PET-OMat-S (machine-learned potential) gives La6RhCo2 in P-31m (remark: without LO-TO splitting) an ω_max(Γ) of 146 cm-1.
PBEsol predicts that MgCuSb in P63mc (remark: without LO-TO splitting) has an ω_max(Γ) of 240 cm-1.
SevenNet-0 (machine-learned potential) predicts that Ti2MnFe in P4/mmm (remark: without LO-TO splitting) has an ω_max(Γ) of 288 cm-1.
PET-MAD-S 1.6 (machine-learned potential) predicts that V4Ru4Ir5 in I4/m (remark: without LO-TO splitting) has an ω_max(Γ) of 298 cm-1.